formula  symmetry  system  method  remark  result
Ca and Hf co-doped wurtzite Al₀.₇₅Sc₀.₂₅N (2.08% and 2.08% of cation sites, respectively)  -  zero external stress, single Al₃₄Sc₁₂HfCaN₄₈ SQS cell, lowest-lying free (unconstrained) switching path found, 48-f.u. cell  HSE06 on r2SCAN+rVV10 geometries  not checked against measurements  barrier height for polarization switching 70.7 meV per formula unit
0.25 ML O(fcc)/Ir(111)-(2×2)  -  Cl atom (bonded to Ta; Cl-Ta 2.34 Å) of intact adsorbed TaCl5, coverage = 0.98/nm2  r2SCAN+rVV10  at best metastable, as a reacted form is lower; a bond of the surface opens  Δz above the uppermost heavy atom of the adsorbate-free surface 3.9 Å
native-oxide model for ruthenium consisting of a disordered RuO₂ layer on Ru(0001) with 3.8 OH per square nanometre  -  reaction O-[C3H9Si]* + MoCl5 → O-MoCl4* + [C3H9Si]Cl at a full inhibitor layer of (dimethylamino)trimethylsilane (bound by SiMe3(NMe2) + H* → SiC3H9* + C2H7N; 2.5 per nm²), A = 1.57 nm², P = 10 Pa  transition-state theory on rev-vdW-DF2//r2SCAN+rVV10  not checked against measurements; from a constrained structure, not a true saddle; its electronic state is in doubt; one patch of a glass that a learned potential made; other bonds change too; with estimated vibrations  log10 of the net rate per site in s⁻¹ at 250 °C, ignoring competing reactions -17.3; log10 of the net rate per site in s⁻¹ at 400 °C, ignoring competing reactions -13.9; log10 of the net rate per site in s⁻¹ at 550 °C, ignoring competing reactions -11.7
isolated W adatom on Ta(110) with 25% Sn in the top layer  -  -  transition-state theory on PBEsol with r2SCAN+rVV10's prefactor  not checked against measurements; the added element's arrangement is assumed; the prefactor is assumed, and may be tenfold off  adatom-surface atom exchange rate per path at 25 °C 0.0011 s⁻¹; adatom-surface atom exchange rate per path at 100 °C 1.6 s⁻¹; adatom-surface atom exchange rate per path at 250 °C 5900 s⁻¹; adatom-surface atom exchange rate per path at 400 °C 570000 s⁻¹
pseudomorphic Zn film on Pd(110)  -  3 atomic layers thick  r2SCAN+rVV10  the program warned about an electronic state; the slab's magnetism may be an artefact  work function 4.00 eV; shortest interfacial bond length to substrate Pd 2.47 Å; atoms-in-molecules (AIM) charge per atom of the first layer 0.33 e; size of the outermost atomic layer's Hirshfeld spin moment, per atom 0.00 μB
clean W(110)  -  reaction Hf(NEtMe)4 → C12H31HfN4* + H* (by C-H scission; Hf(NEtMe)4 = tetrakis(ethylmethylamido)hafnium) at a full inhibitor layer of pyridine (bound by pyridine → C5H4N* + ½ H2; 4.7 per nm²), A = 1.48 nm², P = 10 Pa  transition-state theory on r2SCAN+rVV10  not checked against measurements; an unconfirmed saddle; assumes that the H is carried off; the inhibitors move aside, over an unknown barrier; with estimated vibrations  log10 of the net rate per site in s⁻¹ at 150 °C, ignoring competing reactions -22.3; log10 of the net rate per site in s⁻¹ at 250 °C, ignoring competing reactions -19.5; log10 of the net rate per site in s⁻¹ at 350 °C, ignoring competing reactions -17.5
gaseous IrCp(CO)(CNMe)  -  CNMe: methyl isocyanide  PBE0-D3(BJ)  -  permanent electric dipole moment 3.09 D; HOMO level -5.46 eV; calculated HOMO-LUMO separation 5.05 eV; ZPE 370.4 kJ mol⁻¹; S° at T = 298 K 461 J/(mol K); calculated harmonic wavenumber of the strongest IR absorption band 2164 cm^-1
the gas-phase dissociation Pt(MeCp)Me3 → Pt(MeCp)Me2 + CH3  -  -  B2GP-PLYP-D3(BJ)//ωB97X-D3(BJ)  not checked against measurements  BDE(0 K) 2.30 eV
Ba-doped rutile TiO₂ with 1 Ba replacing Ti and 1 O vacancy per 16 formula units  -  lowest-energy configuration found, relaxed to zero stress, space group P1, parent rutile axes with a ≤ b  PBEsol on r2SCAN+rVV10 geometries  not checked against measurements; the rutile cell is partly reconstructed; the rutile cell can't hold a distortion that may lower it  avg. O Born effective charge (BEC, aa component) -2.69 e; average Born effective charge of O along the b axis -2.80 e; Born effective charge along c averaged over all O ions -3.23 e
sapphire (Al₂O₃)  -  Se atom occupying an O lattice site, total spin moment of 0 μB in the +4 charge state and 1 μB in the +3 charge state  HISS  it has rearranged away from the named sites; one charge is never the lowest (negative U); an unsure charge correction  total mass-weighted distortion ΔQ (+4/+3) 3.13 amu^½ Å; maximum displacement of any atom between the q = +4 and q = +3 geometries 0.30 Å
Mo₂N  No. 141  Al atom occupying a Mo lattice site, element-rich limits at μ_i = μ_i(pure element) or where a vacancy formation energy reaches zero, other compounds neglected  optB86b-vdW on r2SCAN geometries  not checked against measurements; the host's order may not be its lowest; the perfect host can distort, which makes this less sure; may not be converged with the cell's size  defect formation energy of dissolved Al, Mo-rich chemical potentials, bulk Al reference -0.84 eV; defect formation energy of dissolved Al, N-rich chemical potentials, bulk Al reference -1.09 eV
zinc-blende Ge₀.₅Si₀.₅  -  Ga atom occupying a Ge lattice site, ordered cell, defect charge -1, defect density 1e20 cm⁻³, scattering by free carriers not included  PBEsol (partly with r2SCAN force constants) + T-matrix and Boltzmann transport  the same calculation in r2SCAN missed its lab check on dopants that give free carriers; the real, disordered material conducts heat much less well  loss of lattice thermal conductivity (LTC) at room temperature 9.1 %; additional thermal resistivity at room temperature 0.92 m K/kW
(001) face of bare monoclinic HfO₂  -  ordered monolayer of the amine C10H6F17N (R-NH2 → RNH2*, R = 1H,1H,2H,2H-perfluorodecyl), 3.79 molecules/nm², 1 per cell  BEEF-vdW on rev-vdW-DF2 geometries  this kind of calculation missed its lab check; such changes were mostly too negative  WF shift vs. uncoated substrate (flat-band vacuum-level step) -1.51 eV
clean Cu(111)  -  reaction C4H10O3P* → C4H10O2P* + O* at a full inhibitor layer of butylphosphonic acid (bound by BuPO3H2 → PC4H10O3* + ½ H2; 5.4 per nm²), supercell area of 1.48 nm²  transition-state theory on optB88-vdW//r2SCAN+rVV10  r2SCAN+rVV10 missed its lab check on layers' densities and losses; faster ways of decomposing weren't searched; other bonds change too; the product can fall back, so it assumes a further step that takes 1 s; the products may lie far above their lowest places  log10 of the net rate per site in s⁻¹ at 150 °C, ignoring competing reactions -25.1; log10 of the net rate per site in s⁻¹ at 250 °C, ignoring competing reactions -20.3; log10 of the net rate per site in s⁻¹ at 350 °C, ignoring competing reactions -17.1; log10 of the net rate per site in s⁻¹ at 450 °C, ignoring competing reactions -14.7
H₂Se on H-covered Ru(0001) (θ_H = 1 ML, fcc hollows)  -  not dissociated, surface concentration 0.99E14 cm-2  r2SCAN+rVV10  -  total Bader charge summed over the adsorbate atoms, net of nuclear charge 0.01 e; ΔΦ -0.19 eV
gas-phase ion-pair formation e⁻ + MoMeCl5 → MoCl5⁻ + CH3⁺ + e⁻  -  -  r2SCAN-D4//ωB97X-D3(BJ)  not checked against measurements  thermochemical threshold at 0 K 6.70 eV